Simulation summary

Compound, Symmetry, System, Functional, Remark, Result, measured
Ti6GaSb, P-6m2, at 7.5 GPa, PBE, -, electronic DOS in a window of about ±0.2 eV centered on the Fermi energy 0.979 states/eV per atom, -
Se3As2S11, P-1, +1.6% uniaxial strain along [001], PET-OMat-S+D3(BJ) (machine-learned potential), -, mean atomic volume 22.7 Å³ per atom, -
MgSnSiO5, Amm2, "+2.4% uniaxial strain along [001], other dimensions held", r2SCAN+SOC, doubtful, hole conductivity effective mass (directional harmonic mean) 2.763 m_e, -
RuNi2Si6, P-3m1, -, r2SCAN, -, electronic DOS in a window of about ±0.2 eV centered on the Fermi energy 0.239 states/eV per atom, -
CrN (chromium mononitride), "I4/mmm, #139", -, PBE, -, max. atomic spin moment ms 2.256 Bohr magnetons, "CrN (phase not stated): ordered moment = 2.36 μB (for Cr, 4.2 K, low-temperature distorted phase, neutron diffraction)"
MgPbTi2O6, "I4mm, #107", -, PBE, -, theoretical E_gap 2.23 eV, -
ScInN2, "R-3m, #166", biaxially strained by -2.4% in the (0001) plane, PBEsol, -, static k value 36.5, -
ReSeTe, -, nanosheet, r2SCAN, without LO-TO splitting, ω_max(Γ) 258 1/cm, -